ZrNiAl-type SnPdLa
functional: r²SCAN
volume-specific absorption cross-section σ_abs/V of a small sphere in H₂O (400–700 nm): 15 μm²/μm³
volume-specific absorption cross-section σ_abs/V of a small sphere in H₂O (700–1350 nm): 4.0 μm²/μm³

Ca2MgRuO6 (space group P21/c)
functional: r²SCAN
average net Bader charge per Ca atom: 1.61 e
average net Bader charge per Mg atom: 1.76 e
average net Bader charge per Ru atom: 2.25 e
average net Bader charge per O atom: -1.20 e

C10H12CdN2O8S2 (space group P21/c)
functional: r2SCAN+rVV10
heat of formation: -0.54 eV per atom

antiperovskite Mn3PtN (space group Pm-3m)
functional: r²SCAN
density of states at the Fermi level: 0.35 per eV per atom

SnLaTe3 (space group C2/m)
functional: r2SCAN+rVV10
elastic constant C11: 51.5 GPa
elastic constant C12: 24.8 GPa
elastic constant C13: 21.4 GPa
elastic constant C22: 44.7 GPa
elastic constant C23: 25.0 GPa
elastic constant C33: 76.4 GPa

SrMgAu (space group P4/nmm)
functional: r²SCAN
resistivity × MFP, worst axis: 25.1 ×10⁻¹⁶ Ω m²

NASICON-type MgTi4P6O24
functional: r²SCAN
electron mass m* in the basal (ab) plane: 25 m_0
electron m* (∥ c): 35 m_0

NiNb3 (space group Cmmm)
functional: r²SCAN
shear modulus G: 58.6 GPa
Young modulus: 159 GPa
Poisson coefficient: 0.36
density: 8.72 g/cm³
bulk modulus B: 185 GPa
universal anisotropy index A^U: 0.20

InZn11Pd (space group C2/m)
functional: r²SCAN
average net Bader charge per Pd atom: -0.71 e
average net Bader charge per Zn atom: 0.03 e
average net Bader charge per In atom: 0.33 e

Sr(IO3)2·H2O (space group C2/c)
functional: r²SCAN
energy separation between the two highest valence bands: 0.14 eV

AuIr2La5 (space group I4/mcm)
functional: r²SCAN
average net Bader charge per La atom: 1.17 e
average net Bader charge per Ir atom: -1.98 e
average net Bader charge per Au atom: -1.90 e

Y4GaSe3 (space group Pm-3m)
functional: r²SCAN
average Bader volume of Y: 16.4 Å3
average Bader volume of Ga: 34.2 Å3
average Bader volume of Se: 31.7 Å3

ordered Y2Mg0.5Zn0.5Al (space group R-3m)
functional: r²SCAN
mean interband ε″ (800–2500 nm): 21

YSrLi2F8 (space group I-4)
functional: r²SCAN
average net Bader charge per Li atom: 0.92 e
average net Bader charge per Sr atom: 1.73 e
average net Bader charge per Y atom: 2.41 e
average net Bader charge per F atom: -0.75 e

GaIn4Hf2 (space group P4/mbm)
functional: r²SCAN
density of states at the Fermi level: 0.39 per eV per atom

Ga2PtRh3 (space group P2/m)
functional: r²SCAN
electric field gradient (EFG) V_zz at gallium nuclei: -3.51 ×10²¹ V/m²
electric field gradient asymmetry η at the gallium nucleus: 0.37
magnitude of the Ga quadrupole coupling constant: 14.5 MHz
maximum gallium nuclear quadrupole resonance (NQR) frequency: 7.42 MHz

Ga6PtBa (space group P4/mmm)
functional: r²SCAN
resistivity × MFP, worst axis: 40.7 ×10⁻¹⁶ Ω m²

MnSc6P2 (space group P-62m)
functional: r²SCAN
interband imaginary permittivity ε″ at 0.5 eV: 23
interband imaginary permittivity ε″ at 0.75 eV: 34
interband imaginary permittivity ε″ at 1 eV: 37
interband imaginary permittivity ε″ at 1.25 eV: 25
interband imaginary permittivity ε″ at 1.5 eV: 22
interband imaginary permittivity ε″ at 2 eV: 13

KGaPu2Cl8 (space group P2/m)
functional: r2SCAN+U
average net Bader charge per K atom: 0.87 e
average net Bader charge per Ga atom: 0.78 e
average net Bader charge per Pu atom: 2.08 e
average net Bader charge per Cl atom: -0.73 e

FeNi2 (space group I4/mmm)
functional: r²SCAN
heat of formation: -0.07 eV per atom

Ir4Cr3V (space group I4/mmm)
functional: r²SCAN
Weiss constant θ: -930 K

Pt4Sr2Ge3Sb (space group P-4m2)
functional: r²SCAN
platinum 5d occupation number per atom: 9.1
normalized first moment of the occupied Pt 5d projected density of states about E_F: -3.69 eV
germanium 4s occupation number per atom: 1.6
normalized first moment of the occupied Ge 4s projected density of states about E_F: -8.95 eV
germanium 4p occupation number per atom: 3.0
normalized first moment of the occupied Ge 4p projected density of states about E_F: -3.73 eV

CuSrAtO6 (space group P312)
functional: r2SCAN shifted to the HSE06 gap
static index of refraction (electronic only): 2.13
high-frequency dielectric constant: 4.53
refractive index at 589 nm: 2.28
double refraction at long wavelengths: 0.196
birefringence at a wavelength of 589 nm: 0.280
Abbe value: 7.7

InNi2Y2 (space group P4/mbm)
functional: r²SCAN
colour parameter L*: 79
CIELAB a*: 2
CIE b*: 2
chroma (C*_ab): 3